Computed values

formula & system & functional & remark & result \\
\hline
SiO$_2$(101) surface (α-cristobalite) bearing 4.9 OH/nm² as single silanols & reaction O-Si(nPr)Cl2* + H → O-Si(nPr)Cl* + HCl (ligand's removal by a hydrogen atom; following O-H* + Si(nPr)Cl3 → O-Si(nPr)Cl2* + HCl; the grafted Si is bonded to one O of the surface), in-plane supercell area 1.63 nm² & ωB97M-V//r2SCAN+rVV10 & not checked against measurements & surface reaction barrier from the adsorbed reactant, E$_{act}$ 0.95 eV; E$_{TS}$ − E(separated reactants) 0.98 eV; reverse barrier height with respect to the products in their adsorbed state 0.71 eV; max(E$_j$ − E$_i$) over all states i and later states j of the reaction path, including the desorbed state 0.98 eV \\
amorphous InGaZnO$_4$ cooled from the melt at 270 K/ps & O atom (bonded to 2 In and 1 Zn; 3.05 Å from the defect) at interstitial H (charge +1; as a hydroxyl; nearest metals Zn at 2.5 Å, In at 2.8 Å, In at 2.8 Å, Ga at 3.0 Å and In at 3.1 Å) & LAK on r2SCAN geometries & such values missed their lab check; a learned potential made the glass & ¹⁷O QCC (C_Q) 5.27 MHz \\
Si(001)-2×1 with all other surface sites capped by H & band of the antisymmetric deformation of SiH3 bonded to Ge (2 modes per cell) at the reacting site after the step SiH4(g) → SiH3* + H* (at the two atoms of one dimer (bare Ge and bare Ge)), 2.4 nm² per periodic cell & rev-vdW-DF2 & not checked against measurements; the product may have lower forms & IR intensity per cell with the field normal to the surface 2.4 km/mol \\
EtI adsorbed on bare Ru(0001) & non-dissociative adsorption, θ = 0.99 nm⁻² & rev-vdW-DF2 & at best metastable, as a reacted form is lower in r2SCAN+rVV10 & minimum I-Ru distance between adsorbate I and surface Ru 2.69 Å \\